Formula & Case & Functional & Bader charge of the Ta atom in charge state 0 [e] & Bader charge of the Ta atom in charge state -1 [e] \\
\hline
2H-molybdenum(IV) telluride & Ta_i defect & r²SCAN+rVV10 & 1.14 & 1.14 \\